Computed values

Cd5Zn3Cs2P2As4 [No. 42] / SevenNet-l3i5 (machine-learned potential) / formation enthalpy -0.2 eV per atom
ZnHg4SeTe4 [P1] / MS1 (remark: doubtful: it includes the strain energy of another functional's geometry) / formation enthalpy -0.3 eV per atom
Ru3Ir3Co [R3m] / PET-OMat-S (machine-learned potential) / formation enthalpy 0.0 eV per atom
Cu10AuAg5 [No. 71] / GAM / formation enthalpy 0.1 eV per atom
W8Ta2Ti [No. 12] / r2SCAN / formation enthalpy -0.1 eV per atom
Sc3LuC3 [No. 9] / r²SCAN+SOC (remark: doubtful: it includes the strain energy of another functional's geometry) / formation enthalpy -0.7 eV per atom
Cs4H2FBr [Pmmm] / rMS-RPBEl (remark: doubtful: it includes the strain energy of another functional's geometry) / formation enthalpy -1.1 eV per atom
NbNiSi2 [P4/nmm] / r2SCAN (remark: doubtful) / formation enthalpy -0.6 eV per atom
MoW3Si4Ge4 [Immm] / r2SCAN / formation enthalpy -0.1 eV per atom
Ir3W [No. 59] / PBEsol / formation enthalpy -0.3 eV per atom
PbHgSr [No. 186] / PBEsol / formation enthalpy -0.5 eV per atom
AuAg3K4C8 [No. 69] / SevenNet-0 (machine-learned potential) / formation enthalpy 0.3 eV per atom